Crystal & Symmetry & System & Functional & Result \\
\hline
Cu₂MnSiSe₄ & Pmn2₁, orthorhombic & - & PBEsol+DMFT & largest persistent d-electron local moment in the paramagnet 4.806 Bohr magnetons; highest instantaneous on-site magnetic moment of the d electrons 4.827 Bohr magnetons \\
TaNi2P2 & P-3m1 & (10-11) surface, 13.8 Å film & HSE06 hybrid DFT & WF 4.5 eV \\